DFT results

According to RPBE, the UZrC$_2$ (10-14) surface [R-3m] has a DFT (RPBE) adsorption energy for N* of -1.29 eV.

At the RPBE level, the (112) surface of Mn2CoSn [Imm2] (remark: relaxed again to an a axis 9% longer than its try's) shows a DFT (RPBE) adsorption energy for N* of -0.67 eV.

According to RPBE, the Nb$_5$C$_4$H (001) surface [I4/m] has a DFT (RPBE) adsorption energy for N* of -0.18 eV.

According to RPBE, the (10-10) surface of NiAs-type TiAs [P63/mmc] has a DFT (RPBE) adsorption energy for N* of -0.73 eV.

According to RPBE, the Ta$_5$Sb$_4$ (110) surface [I4/m] has a DFT (RPBE) adsorption energy for N* of -0.12 eV.

At the RPBE level, the (010) surface of KEuCo4P4 [Cmmm] shows a DFT (RPBE) adsorption energy for N* of -0.50 eV.

According to RPBE, the (001) surface of YSn3 [Amm2] has a DFT (RPBE) adsorption energy for N* of -0.04 eV.

At the RPBE level, the W$_5$Os$_2$Ir$_5$ (001) surface [P2/m] (slab: large) shows a DFT (RPBE) adsorption energy for N* of -1.03 eV, a DFT (RPBE) adsorption energy for O* of -1.04 eV and a nitrogen adsorption energy minus oxygen adsorption energy calculated with the RPBE functional of 0.00 eV.

According to RPBE, the (10-11) surface of Li2BaMg2Si2 [R-3m] has a DFT (RPBE) adsorption energy for N* of 0.15 eV.

At the RPBE level, the (111) surface of LiCa2Si3 [Fmmm] shows a DFT (RPBE) adsorption energy for N* of -0.59 eV.

According to RPBE, Sc$_6$GeC$_2$Se$_3$ [C2/m] has a DFT (RPBE) adsorption energy for N* of -0.86 eV.

At the RPBE level, the Er$_3$Ru$_2$GaGe$_2$ (010) surface [Cmc2$_1$] shows a DFT (RPBE) adsorption energy for N* of -0.52 eV.

At the RPBE level, the (0001) surface of LiCa2Os3 [P63/mmc] (slab: large) (remark: relaxed again to a volume 9% larger than its try's) shows a DFT (RPBE) adsorption energy for N* of -0.14 eV.

At the RPBE level, the VMnP (210) surface [Pnma] shows a DFT (RPBE) adsorption energy for N* of -1.05 eV.

At the RPBE level, the Sc$_4$As$_3$Se (10-10) surface [P-6m2] shows a DFT (RPBE) adsorption energy for N* of 0.39 eV.

According to RPBE, the (01-18) surface of Th4Ge3Bi [R-3m] has a DFT (RPBE) adsorption energy for N* of -0.95 eV.